First-principles data

clean W(110), surface W atom (bonded to 10 W, and to Cl of the adsorbate; level with the adsorbate-free surface's top heavy atom; one of 3 alike) beside the adsorbed product of the step MoO2Cl2 → MoO2Cl* + Cl*, coverage 0.88 × 10¹⁴ cm⁻²
functional: r2SCAN+rVV10
remark: the product may have lower forms
shortest bond length W-W: 2.70 Å
longest bond length W-W: 3.17 Å
bond length W-Cl (to the adsorbate): 2.57 Å